amorphous In-Ga-Zn-O (In:Ga:Zn = 10:1:1), Zn atom (bonded to 4 O; 3.53 Å from the defect) at an O vacancy holding one H (charge +1; as H on metal; the missing O was bonded to 3 In and 1 Zn; nearest metals In at 2.2 Å, In at 2.3 Å, Zn at 2.7 Å, In at 2.7 Å and Zn at 3.6 Å) by LAK on r²SCAN geometries (remark: such values missed their lab check; a learned potential made the glass) => C_Q(⁶⁷Zn) 20.6 MHz
non-crystalline Ga-Zn oxide of metal composition Ga:Zn = 1:2, Zn atom (bonded to 4 O and 1 H; to 4 O without the defect; 1.85 Å from the defect) at an O vacancy with one H 2.8 Å away (charge -1; as H on metal; the missing O was bonded to 3 Ga; the metals nearest to the vacant site are Ga at 1.5 Å, Ga at 1.6 Å, Ga at 2.5 Å, Zn at 3.3 Å and Zn at 3.7 Å) by LAK on r²SCAN geometries (remark: such values missed their lab check; a learned potential made the glass; metals trap two of the electrons, and in HSE06 such forms are almost never as stable as charge +1) => C_Q(⁶⁷Zn) 16.1 MHz
amorphous In-Zn oxide (In:Zn = 1:3), Zn atom (bonded to 4 O; to 5 O without the defect; 3.85 Å from the defect) at an O vacancy (charge +2; the missing O was bonded to 4 Zn; nearest metals Zn at 1.5 Å, Zn at 1.9 Å, Zn at 2.8 Å, Zn at 2.9 Å and Zn at 3.0 Å) by HSE06 on r²SCAN geometries (remark: such values missed their lab check; a learned potential made the glass; includes a lasting rearrangement of the glass) => C_Q(⁶⁷Zn) -23.3 MHz
amorphous Ga-Zn oxide (Ga:Zn = 1:5), Zn atom (bonded to 4 O; 3.76 Å from the defect) at an O vacancy holding one H (charge +1; as H on metal; the missing O was bonded to 4 Zn; nearest metals Zn at 1.6 Å, Zn at 2.0 Å, Zn at 2.1 Å, Zn at 2.9 Å and Zn at 3.5 Å) by LAK on r²SCAN geometries (remark: such values missed their lab check; a learned potential made the glass; the sign means little, as η is near 1) => C_Q(⁶⁷Zn) 23.6 MHz
amorphous In-Ga-Zn-O (In:Ga:Zn = 2:1:2), Zn atom (neighbours O at 1.95, 1.97, 2.03 and 2.07 Å; nearest metal Zn at 2.88 Å; 2.66 Å from the defect) at interstitial H (charge +1; as a hydroxyl; nearest metals In at 2.6 Å, Zn at 2.7 Å, In at 2.7 Å, Ga at 2.7 Å and In at 3.0 Å) by LAK on r²SCAN geometries (remark: such values missed their lab check; a learned potential made the glass) => C_Q(⁶⁷Zn) 31.5 MHz, quadrupolar asymmetry parameter η<sub>Q</sub> 0.65
non-crystalline Ga-Zn oxide of metal composition Ga:Zn = 5:1, Zn atom (bonded to 4 O; 3.50 Å from the defect) at interstitial H (charge -1; as H on metal; nearest metals Ga at 1.5 Å, Ga at 2.7 Å, Ga at 2.8 Å, Ga at 3.2 Å and Zn at 3.4 Å) by HSE06 on r²SCAN geometries (remark: such values missed their lab check; a learned potential made the glass; usually not the lowest form at this charge; the sign means little, as η is near 1) => C_Q(⁶⁷Zn) -20.1 MHz
non-crystalline In-Zn oxide of metal composition In:Zn = 1:5, Zn atom (bonded to 5 O; to 4 O without the defect; 3.63 Å from the defect) at an O vacancy (charge +2; the missing O was bonded to 4 Zn; nearest metals Zn at 2.1 Å, Zn at 2.4 Å, Zn at 2.5 Å, Zn at 3.1 Å and Zn at 3.2 Å) by LAK on r²SCAN geometries (remark: such values missed their lab check; a learned potential made the glass; includes a lasting rearrangement of the glass) => C_Q(⁶⁷Zn) 19.2 MHz
amorphous In-Ga-Zn-O (In:Ga:Zn = 5:1:6), Zn atom (bonded to 3 O and 1 H; to 4 O without the defect; 1.74 Å from the defect) at an O vacancy holding two H (charge +2; as one H on metal and a hydroxyl; the missing O was bonded to 1 In and 2 Zn; nearest metals Zn at 1.9 Å, Zn at 2.0 Å, In at 2.2 Å, Zn at 2.7 Å and Zn at 3.1 Å) by r²SCAN (remark: such values missed their lab check; a learned potential made the glass) => C_Q(⁶⁷Zn) -30.2 MHz, quadrupolar asymmetry parameter η<sub>Q</sub> 0.18